Simulation summary

Q: What does r2SCAN give for Sr$_2$Ca$_4$Te$_3$Se$_3$ (#12)?
A: The directionally averaged hole effective mass (harmonic mean) is 0.412 m0, the maximum zone-centre vibrational frequency of the computational cell is 223.1 cm^-1 and the excess enthalpy over a mechanical mixture of Immm SrCa$_2$Te$_3$ and Immm SrCa$_2$Se$_3$ is 25.47 meV atom⁻¹.

Q: What does r2SCAN give for rubidium potassium thallium bromide (RbKTl$_2$Br$_4$) (#10) (remark: doubtful)?
A: The directionally averaged hole effective mass (harmonic mean) is 1.226 m0.

Task: estimate the r2SCAN result for KSnAs (P3m1).
Answer: directionally averaged hole effective mass (harmonic mean) 0.382 m0

Task: estimate the GLLB-SC result for strontium tin telluride (SrSn$_2$Te$_3$) (#164).
Answer: directionally averaged hole effective mass (harmonic mean) 0.221 m0

Task: estimate the r2SCAN result for Be$_2$Ge$_2$P$_3$As (#5).
Answer: directionally averaged hole effective mass (harmonic mean) 0.259 m0

Q: What does r²SCAN+SOC give for Cs2GeF4Br2 (I4/mmm)?
A: The directionally averaged hole effective mass (harmonic mean) is 3.169 m0.

Task: estimate the HSE06 result for AuGaTe2 (P1) (remark: doubtful: it relaxed to a cell whose proportions differ from the given one's by over 8%).
Answer: directionally averaged hole effective mass (harmonic mean) 0.712 m0

Q: What does LDA give for barium strontium magnesium oxide (BaSrMg$_3$O$_5$) (#44)?
A: The directionally averaged hole effective mass (harmonic mean) is 0.800 m0.

Q: What does GLLB-SC give for barium platinum selenide (Ba$_2$PtSe) (#123) (remark: doubtful)?
A: The directionally averaged hole effective mass (harmonic mean) is 0.412 m0.

Task: estimate the r²SCAN+D3(BJ) result for Y$_3$H$_3$I$_2$ClBr$_3$ (#8).
Answer: directionally averaged hole effective mass (harmonic mean) 1.516 m0

Q: What does PBEsol give for rubidium lithium telluride (RbLiTe) (#187)?
A: The directionally averaged hole effective mass (harmonic mean) is 0.784 m0, the Hill shear modulus is 12.08 GPa, the isotropic Young's modulus in the Voigt–Reuss–Hill (VRH) scheme is 29.83 GPa, the second-order elastic constant C$_{11}$ is 43.06 GPa and the second-order elastic constant C$_{12}$ is 14.45 GPa.

Task: estimate the r2SCAN result for AgGeP (R3m).
Answer: directionally averaged hole effective mass (harmonic mean) 0.274 m0

Task: estimate the r2SCAN result for zirconium titanium tin carbide (ZrTiSn$_2$C$_4$) (#156).
Answer: directionally averaged hole effective mass (harmonic mean) 0.486 m0

Q: What does BEEF-vdW give for In4AlP4As (Imm2)?
A: The directionally averaged hole effective mass (harmonic mean) is 0.167 m0.

Q: What does PBEsol give for AgZnNO$_4$ (#82)?
A: The directionally averaged hole effective mass (harmonic mean) is 2.789 m0.

Task: estimate the N12 result for Tl$_4$H$_4$TeSe$_3$ (#1).
Answer: directionally averaged hole effective mass (harmonic mean) 2.025 m0

Task: estimate the LDA result for Ga$_3$Al$_2$BN$_6$ (#156).
Answer: directionally averaged hole effective mass (harmonic mean) 0.676 m0

Task: estimate the HLE16 result for magnesium tantalum oxide (MgTa$_2$O$_6$) (#12) (remark: doubtful).
Answer: directionally averaged hole effective mass (harmonic mean) 3.807 m0

Task: estimate the r²SCAN+SOC result for sodium scandium indium chloride (NaScIn$_2$Cl$_6$) (#146) (remark: doubtful).
Answer: directionally averaged hole effective mass (harmonic mean) 1.516 m0

Task: estimate the PBEsol result for ZnPb3S4 (C2/m).
Answer: directionally averaged hole effective mass (harmonic mean) 0.233 m0, Hill shear modulus 17.66 GPa, isotropic Young's modulus in the Voigt–Reuss–Hill (VRH) scheme 46.27 GPa, ν$_H$ 0.310 and polycrystalline longitudinal elastic wave velocity v$_l$ 2.972 km/s

Q: What does PBEsol give for SrBaMgPAs (#36)?
A: The directionally averaged hole effective mass (harmonic mean) is 0.415 m0, the Hill shear modulus is 24.37 GPa, the isotropic Young's modulus in the Voigt–Reuss–Hill (VRH) scheme is 60.87 GPa, the maximum zone-centre vibrational frequency of the computational cell is 293.6 cm^-1, the ν$_H$ is 0.248 and the polycrystalline longitudinal elastic wave velocity v$_l$ is 4.211 km/s.

Q: What does r2SCAN give for CdB2PbO6 (R-3)?
A: The directionally averaged hole effective mass (harmonic mean) is 1.503 m0.

Q: What does PBEsol give for Ga$_2$Si$_2$S$_3$O$_3$ (#1)?
A: The directionally averaged hole effective mass (harmonic mean) is 1.265 m0, the Hill shear modulus is 28.24 GPa, the isotropic Young's modulus in the Voigt–Reuss–Hill (VRH) scheme is 71.86 GPa, the ν$_H$ is 0.272 and the polycrystalline longitudinal elastic wave velocity v$_l$ is 5.040 km/s.

Task: estimate the optB88-vdW result for MgCd$_3$S$_3$Se (#8).
Answer: directionally averaged hole effective mass (harmonic mean) 0.378 m0